DFT results

With r²SCAN, we obtain for diffusion of the Al vacancy along the coincidence interface of RuAl(110) with O-terminated α-quartz SiO2(0001) (10:6 heterointerface supercell, azimuthal angle 0°, misfit strain of 1.1% and -1% accommodated in SiO2) (remark: this method missed its lab check; an idealized interface; may depend on the cell's width; the host has moments that may be an artifact; not relaxed in its magnetic state; the interface was relaxed in a higher electronic state) a segregation energy from the same defect in bulk RuAl (negative if bound) of -2.44 eV.